Mg2Sn2P3Sb (space group C2) | DFT-HSE06 | ρ_calc 3.847 g cm⁻³ | average nearest-neighbor distance ⟨d_NN⟩ 2.561 Å | unit-cell parameter a 13.19 Å | b-axis length 6.015 Å | cell parameter along the c axis 6.103 Å | conventional-cell β 116.8 °
lutetium niobate (space group P2/c) | r2SCAN+D3(BJ) | relative permittivity ε_r (electronic contribution, averaged over directions) 4.713 | n_avg (long-wavelength limit, mean over directions) 2.171